Q: What does r²SCAN ΔSCF on r²SCAN+rVV10 geometries give for a C atom (in C5H4; bonded to H and 2 C, and to 2 Mo of the surface; one of 2 alike) of the adsorbed product of the step C5H5* → C5H4* + H* (earlier: Cp is adsorbed alone) on clean Mo(110) (0.89 nm⁻² coverage) (remark: not checked against measurements; the product may have lower forms)?
A: The core-level C 1s binding-energy shift (relative to C bonded to H and 2 C in gaseous CpH, C-C 1.35 to 1.46 Å, after adding the adsorbate-free surface's work function) is -1.04 eV, the initial-state part of the C 1s shift (relative to C bonded to H and 2 C in gaseous CpH, C-C 1.35 to 1.46 Å, after adding the adsorbate-free surface's work function) is 2.12 eV and the final-state (screening) part of the C 1s shift (relative to C bonded to H and 2 C in gaseous CpH, C-C 1.35 to 1.46 Å, after adding the adsorbate-free surface's work function) is -3.16 eV.

Q: What does DD-PBE0 on HSE06 geometries give for the P-P pair (P_Ge–P_Si) in zinc-blende SiGe [F-43m] (an ordered alloy, charge +1, spin 1/2, about C3v symmetry, nucleus: Si with 4 Ge at 2.40 Å, 7.95 Å from the atom with the most spin, mean of 3 alike)?
A: The net spin on the atom (in its Voronoi cell) is 0.015 electrons.

Q: What does optB86b-vdW on r²SCAN geometries give for Os incorporated on the vanadium sublattice in hexagonal N1 V1 [P-6m2] (remark: not checked against measurements)?
A: The solution energy (against bulk Os and bulk V) is 3.72 eV.

Task: estimate the PBEsol on HSE06 geometries result for S on C's site next to vanadium (V, which isn't a vacancy) on Si's site in 4H-SiC [P63mc] (4H polytype, charge +1, spin 1, on the quasi-cubic site of C and the quasi-cubic site of Si, about C3v symmetry, nucleus: V with 4 C at 1.98 to 2.48 Å and 1 S at 2.31 Å, part of the defect and with the most spin) (remark: transition-metal guests' couplings missed their lab check; the orbital term is left out, and may be large).
Answer: isotropic ⁵¹V hyperfine coupling a -83.3 MHz and axial ⁵¹V hyperfine coupling b (A∥ = a + 2b) 34.2 MHz

Q: What does PBE0-D3(BJ)/SMD//B3LYP-D4 give for the wet chemical oxidation of the Si-Si bond in silicon (cluster model SiH(SiH3)2-SiH3) by aqueous HO2⁻ (2 additional explicit waters, etchant concentration 1 mol L⁻¹, via a stepwise oxidation mechanism, not the lowest route located) (remark: this method missed its lab check)?
A: The Gibbs energy barrier at 25 °C (largest rise from the reactants or any minimum reached first) is 52.6 kJ/mol.

Task: estimate the r²SCAN-D4//ωB97X-D3(BJ) result for the gas-phase dissociative electron attachment e⁻ + Zr(NHtBu)(OMe)3 → Zr(OMe)3 + NHtBu⁻ (remark: not checked against measurements).
Answer: thermochemical threshold energy at 0 K 3.14 eV

Q: What does r²SCAN+rVV10//rev-vdW-DF2 give for the reaction Ir(EtCp)(cod)* → Ir(cyclo[CCH2CH2CHCHCH2CH2CH])(EtCp)* + H* on Ir(211) precovered with 7.7 NH per nm² (1.82 nm² cell, cod: 1,5-cyclooctadiene) (remark: the same calculation in rev-vdW-DF2 missed its lab check on clean surfaces' barriers; an adsorbed state may be short-lived)?
A: The activation barrier from the adsorbed reactant is 0.87 eV.

Q: What does r2SCAN meta-GGA give for an O atom (bonded to 1 In and 3 Zn at 1.97 to 2.17 Å) in amorphous indium-zinc oxide (1:3 In:Zn) (pristine structure from quench run 7) (remark: such values missed their lab check; a learned potential made the glass)?
A: The quadrupole coupling C_Q of ¹⁷O is -3.79 MHz and the field-gradient asymmetry η is 0.53.

Task: estimate the DD-PBE0 on HSE06 geometries result for the As-Sn pair (As_Si–Sn_Si) in α-quartz SiO2 (charge 0, spin 1/2, about C1 symmetry, nucleus: Si with 4 O at 1.61 to 1.62 Å, 3.15 Å from the atom with the most spin) (remark: this charge is never the stable one; the isotropic part lacks core polarization).
Answer: isotropic ²⁹Si hyperfine coupling a -18.8 MHz and axial ²⁹Si hyperfine coupling b (A∥ = a + 2b) -3.06 MHz

Q: What does r²SCAN on HSE06 geometries give for the W-vacancy pair (W_Hf–Va_O) in m-HfO2 (charge -2, spin 1, on the O site with 3 Hf at a mean 2.08 Å, about C1 symmetry, nucleus: Hf with 6 O at 2.07 to 2.40 Å and 1 W at 2.77 Å, 2.77 Å from the atom with the most spin) (remark: hardly checked against measurements for such a metal; the ground state is unsure; the isotropic part lacks core polarization)?
A: The isotropic ¹⁷⁷Hf hyperfine coupling a is -8.76 MHz and the axial ¹⁷⁷Hf hyperfine coupling b (A∥ = a + 2b) is 2.19 MHz.

Task: estimate the HSE06 + one-dimensional multiphonon theory result for the vacancy-H pair (Va_In–H_i) in monoclinic Ga1 In1 O4 Zn1 [P2/m] (cations ordered, In site, first shell of 6 O with mean distance 2.19 Å, m_tot = 2 μB at q = +2 and 1 μB at q = +1) (remark: the same atoms are lower as another defect; one vibration describes it poorly; other routes probably dominate; such values missed their lab check badly, and real capture can be far faster).
Answer: direct multiphonon capture cross-section at 300 K (hole capture at charge +1) 3.2e-23 cm², direct multiphonon capture cross-section at 450 K (hole capture at charge +1) 5e-22 cm², direct multiphonon capture coefficient at 300 K (hole capture at charge +1) 2.6e-16 cm³/s and activation energy of the capture cross-section near 300 K (hole capture at charge +1) 0.20 eV

Q: What does HSE06 on r²SCAN geometries give for an O atom (bonded to 1 In, 2 Ga and 1 Zn; 3.94 Å from the defect) at an O vacancy holding one H (charge -1; as H on metal; the missing O was bonded to 1 In, 2 Ga and 1 Zn; nearest metals Zn at 2.1 Å, In at 2.2 Å, Ga at 2.2 Å, Ga at 2.8 Å and Zn at 3.1 Å) in amorphous mixed oxide of indium, gallium and zinc in the atomic proportions 1:4:1 (remark: such values missed their lab check; a learned potential made the glass; it may ionize in a larger cell; metals trap two of the electrons, and in HSE06 such forms are almost never as stable as charge +1; the sign means little, as η is near 1)?
A: The quadrupole coupling C_Q of ¹⁷O is 1.55 MHz.